compound  system  theory  unit-cell edge length a [Å]  average nearest-neighbor distance [Å]  z$_{max}$ − z$_{min}$ of the atomic positions [Å]
PbFI  sheet  DFT-HSE06  4.194  2.834  6.180